TlRb2AsO4 [Imm2] was studied in r²SCAN+D3(BJ)-ATM (remark: doubtful), where its conduction-band effective mass equals 0.92 m_0.
Within HISS+SOC, SnZn2Se4 [P-42m] is found to have a conduction-band effective mass of 0.18 m_0.
Zn2HgBeMg2Te6 [C2] was studied in mBJ, where its conduction-band effective mass equals 0.23 m_0.
Sc3Bi2AgSe8 [R3m] was studied in r²SCAN+D3(BJ)-ATM+SOC, where its conduction-band effective mass equals 0.59 m_0.